niobium vanadium oxide Nb₂V₄O₉ (P-3c1, trigonal), transition: Néel by HSE06 fit to orders => mean-field Néel temperature T_N from HSE06 energy mapping 1052 K, Curie–Weiss temperature Θ_CW from a spin-model fit to HSE06 energies of magnetic orders -1173 K, width of the magnon spectrum from mapping HSE06 energies of magnetic orders onto a spin model 195 meV, HSE06 magnon velocity v_m by the energy-mapping method 44.3 km s⁻¹
nickel palladium oxide NiPd₃O₆ (Pbam, orthorhombic), transition: Néel by HSE06 fit to orders => mean-field Néel temperature T_N from HSE06 energy mapping 14 K, Curie–Weiss temperature Θ_CW from a spin-model fit to HSE06 energies of magnetic orders -6 K, width of the magnon spectrum from mapping HSE06 energies of magnetic orders onto a spin model 5 meV, HSE06 magnon velocity v_m by the energy-mapping method 2.0 km s⁻¹